Computed values

GaAlP2 (R3m), interstitial Al, in the growth that favours it most by r2SCAN with HSE06 band edges (remark: further charges may be stable) -> midgap formation energy 3.00 eV
Ruddlesden-Popper Ba2SnO4 (I4/mmm), F on O's site, site 4e at 0 0 0.16, in the growth that favours it most by r2SCAN with HSE06 band edges -> midgap formation energy -0.15 eV
orthorhombic barium metaniobate (#55), Ti incorporated on the Nb sublattice (Ti_{Nb}), at the defect's most favorable μ limit by r2SCAN with HSE06 band edges -> midgap formation energy 0.44 eV
cubic YInF6 (#225), Mg incorporated on the In sublattice (Mg_{In}), at the defect's most favorable μ limit by r2SCAN with HSE06 band edges (remark: further charges may be stable) -> midgap formation energy 0.21 eV
BaAs2O6 (C2/c), interstitial Ba, in the growth that favours it most by r2SCAN with HSE06 band edges (remark: further charges may be stable) -> midgap formation energy 4.10 eV
trigonal Hf2N2S (#164), Nb incorporated on the Hf sublattice (Nb_{Hf}), at the defect's most favorable μ limit by r2SCAN with HSE06 band edges -> midgap formation energy 0.14 eV
cubic BaLa2O4 (#227), Y incorporated on the Ba sublattice (Y_{Ba}), at the defect's most favorable μ limit by r2SCAN with HSE06 band edges (remark: further charges may be stable) -> midgap formation energy -0.21 eV
monoclinic Cu2GaAlSe2S2 (#5), Mn incorporated on the Cu sublattice (Mn_{Cu}), 2a site (0, 0, 0), most favorable growth conditions for the defect by r2SCAN with HSE06 band edges -> midgap formation energy 0.49 eV
tetragonal YBi(PO4)2 (#119), Pb incorporated on the Bi sublattice (Pb_{Bi}), at the defect's most favorable μ limit by r2SCAN with HSE06 band edges -> midgap formation energy -0.27 eV
trigonal Ag2GaAlO4 (#164), Mg incorporated on the Ga sublattice (Mg_{Ga}), reservoirs: phases into which the host would decompose by r2SCAN with HSE06 band edges (remark: further charges may be stable) -> midgap formation energy 0.97 eV
monoclinic TiSnO3 (#11), Ti interstitial (Ti_{i}), at the defect's most favorable μ limit by r2SCAN+rVV10 with HSE06 band edges (remark: further charges may be stable) -> midgap formation energy 3.63 eV
tetragonal zirconia, Re incorporated on the Zr sublattice (Re_{Zr}), at the defect's most favorable μ limit by r2SCAN with HSE06 band edges -> midgap formation energy 1.09 eV
monoclinic bismuth pyrotitanate (#12), vanadium incorporated on the Ti sublattice, at the defect's most favorable μ limit by r2SCAN with HSE06 band edges -> midgap formation energy -0.19 eV
ZnInGaO4 (R3m), Gd on Zn's site, in the growth that favours it most by r2SCAN with HSE06 band edges (remark: further charges may be stable) -> midgap formation energy -0.34 eV
rhombohedral In6MoO12 (#148), In interstitial (In_{i}), at the defect's most favorable μ limit by r2SCAN with HSE06 band edges (remark: further charges may be stable) -> midgap formation energy 0.11 eV
rhombohedral Ba3Sc4O9 (#166), H at an interstitial site (H_{i}), at the defect's most favorable μ limit by r2SCAN with HSE06 band edges -> midgap formation energy 1.01 eV